Simulation summary

[transition-state theory on optB88-vdW//r2SCAN+rVV10] bare NiSi(010), in the setting Pnma, whose b is the shortest axis, MoO2Cl2 adsorbed, 1.13 nm² cell, gas at 10 Pa (remark: not checked against measurements; a structure isn't fully relaxed; includes a rearrangement of the surface; the adsorbed molecule has a nearly broken bond; the slab has a lower form): log₁₀ of the equilibrium fractional surface coverage of the undissociated molecule at 250 °C, reactions excluded = 0.0
[transition-state theory on HSE06-D3(BJ)//r2SCAN+rVV10] a-WO3 surface (4.1 OH nm⁻²) representing the native oxide of tungsten, reaction O-H* + HfCl4 → O-HfCl3* + HCl at a full inhibitor layer of butylphosphonic acid (bound by BuPO3H2 + OH* → PC4H10O3* + H2O; 1.4 per nm²), less one molecule per cell,, 1.46 nm² supercell, gas pressure 10 Pa (remark: not checked against measurements; one patch of a glass that a learned potential made; with estimated vibrations): log10 of the net turnover frequency in s⁻¹ at 150 °C, neglecting competing reactions = 4.1, log10 of the net turnover frequency in s⁻¹ at 250 °C, neglecting competing reactions = 4.1, log10 of the net turnover frequency in s⁻¹ at 350 °C, neglecting competing reactions = 3.9
[transition-state theory on rev-vdW-DF2//r2SCAN+rVV10] clean W(110), dicarbonyl(methylcyclopentadienyl)(nitrosyl)molybdenum adsorbed on a full inhibitor layer of butanethiol (bound by BuSH → C4H9S* + ½ H2; 6.1 per nm²), 1.48 nm² supercell, gas pressure 10 Pa (remark: not checked against measurements; with estimated vibrations): log₁₀ of the equilibrium fractional surface coverage of the undissociated molecule at 250 °C, reactions excluded = -11.2
[transition-state theory on optB88-vdW//r2SCAN+rVV10] amorphous HfO2 with 6.7 OH per 100 Å² of surface, reaction Hf(NMe2)4 → HfC8H24N4(H)* (in which the surface's O-H bond parts, with what it took from the surface in brackets; Hf(NMe2)4 = tetrakis(dimethylamido)hafnium) at a full inhibitor layer of p-toluidine (bound by toluidine + OH* → C7H8N* + H2O; 4.2 per nm²), less one molecule per cell,, 1.19 nm² supercell, gas pressure 10 Pa (remark: not checked against measurements; one patch of a glass that a learned potential made; the product can fall back, so it assumes a further step that takes 1 s; with estimated vibrations): log10 of the net turnover frequency in s⁻¹ at 150 °C, neglecting competing reactions = -8.7, log10 of the net turnover frequency in s⁻¹ at 250 °C, neglecting competing reactions = -11.0, log10 of the net turnover frequency in s⁻¹ at 350 °C, neglecting competing reactions = -12.6
[transition-state theory on r2SCAN+rVV10] clean Co(0001), reaction Ru(PhEt)(Et-chd) → Ru(PhEt)* + Et-chd* (Ru(PhEt)(Et-chd) = (1-ethyl-1,4-cyclohexadiene)(ethylbenzene)ruthenium), 1.47 nm² supercell, gas pressure 10 Pa (remark: this method missed its lab check on sticking probabilities; from a constrained structure, not a true saddle; the adsorbed molecule has a nearly broken bond; with estimated vibrations): Arrhenius activation energy at 250 °C, relative to the adsorbed state = 1.09 eV, log10 A (s⁻¹), reaction from the adsorbed state, 250 °C = 14.7, log10 of the rate constant from the adsorbed state in s⁻¹ at 250 °C = 4.2
[transition-state theory on optB88-vdW//r2SCAN+rVV10] bare TiN(100), bis(ethylcyclopentadienyl)ruthenium adsorbed on a full inhibitor layer of diethyl disulfide (bound by Et2S2 → 2 C2H5S*; 2.8 per nm²), less one molecule per cell,, 1.78 nm² cell, gas at 10 Pa (remark: not checked against measurements; with estimated vibrations): log₁₀ of the equilibrium fractional surface coverage of the undissociated molecule at 250 °C, reactions excluded = -5.8
[rev-vdW-DF2//r2SCAN+rVV10] wurtzite CoO(0001) with 5.7 bridging OH per nm² (a model of cobalt's native oxide), carrying the product of O-H* + RuCpEt(CO)2 → O-RuEt(CO)2* + CpH, reaction RuEt(CO)2* + H2 → RuH(CO)2* + C2H6, 1.40 nm² surface unit cell (remark: not checked against measurements; this method nearly closes the oxide's gap): E(adsorbed products) − E(separated reactants) = -0.75 eV, E(separated products) − E(separated reactants) = -0.53 eV, product desorption energy = 0.22 eV
[rev-vdW-DF2//r2SCAN+rVV10] pristine cubic TaN(100), distorted, MoCl5 adsorbed on a full inhibitor layer of butylphosphonic acid (bound by BuPO3H2 → PC4H10O3* + ½ H2; 5.2 per nm²), less one molecule per cell,, 1.54 nm² surface unit cell (remark: not checked against measurements; its electronic state is in doubt; the adsorbed precursor is ionized, so this holds only at about one per cell; the ideal slab's distortion is peculiar to this cell; the reference layer relaxed to a lower form): adsorption energy for molecular (undissociated) adsorption, negative if favorable = -1.92 eV
[transition-state theory on optB88-vdW//r2SCAN+rVV10] clean Pt(111), reaction Ru(tmm)(CO)3 → C7H5O3Ru* + H* (by C-H scission; Ru(tmm)(CO)3 = tricarbonyl(trimethylenemethane)ruthenium) at a full inhibitor layer of butanal (bound by butanal → C4H7O* + ½ H2; 5.4 per nm²), 1.67 nm² supercell, gas pressure 10 Pa (remark: not checked against measurements; a higher saddle may lie on the way; an unconfirmed saddle; the inhibitors move aside, over an unknown barrier; the reference layer relaxed to a lower form; with estimated vibrations): Arrhenius activation energy at 250 °C, relative to the adsorbed state = 3.41 eV, log10 of the rate constant from the adsorbed state in s⁻¹ at 250 °C = -21.1, log k_b (base 10, backward reaction, s⁻¹) at 250 °C = 5.4, log10 of the reactive sticking coefficient at 250 °C = -34.6
[rev-vdW-DF2//r2SCAN+rVV10] clean Cu(111), reaction Ru(tmm)(CO)3 → Ru(tmm)(CO)2* + CO* (Ru(tmm)(CO)3 = tricarbonyl(trimethylenemethane)ruthenium) at a full inhibitor layer of 1-hexene (bound by BuCHCH2 → C6H11* + ½ H2; 2.7 per nm²), 1.48 nm² surface unit cell (remark: not checked against measurements; the inhibitors move aside, over an unknown barrier; the top may be a constrained point on the way into the layer): ΔE‡ relative to the separated reactants = 0.48 eV, E_TS(inhibited) − E_TS(uninhibited), each at its best site = 0.52 eV
[transition-state theory on r2SCAN+rVV10] amorphous SiO2 with 4.1 OH per 100 Å² of surface, MoO2Cl2 adsorbed on a full inhibitor layer of phenylphosphonic acid (bound by PhPO3H2 + OH* → PC6H6O3* + H2O; 3.4 per nm²), 1.45 nm² supercell, gas pressure 10 Pa (remark: not checked against measurements; one patch of a glass that a learned potential made; the slab has a lower form; with estimated vibrations): log₁₀ of the equilibrium fractional surface coverage of the undissociated molecule at 400 °C, reactions excluded = -6.1
[transition-state theory on ωB97M-V//r2SCAN+rVV10] (2×1)-reconstructed Si0.5Ge0.5(100) with each dimer atom capped by one H, reaction Ru(dmbd)(CO)3 → Ru(dmbd)(CO)2* + CO (Ru(dmbd)(CO)3 = tricarbonyl(2,3-dimethylbutadiene)ruthenium), 1.22 nm² supercell, gas pressure 10 Pa (remark: not checked against measurements; one random arrangement of the alloy; with estimated vibrations): Arrhenius-form activation energy for release of the gaseous product from the surface at 250 °C = 0.08 eV, common logarithm of k_des in s⁻¹ for the volatile product at 250 °C = 11.7